According to PBEsol, H at the Σ9 (221)[1-10] symmetric tilt grain boundary in fcc Ir (solute coverage 1.13 atoms/nm²) (remark: the same calculation in r2SCAN missed its lab check) has an E_seg at the most stable site (reference: most stable site in bulk Ir, negative = bound) of -0.82 eV.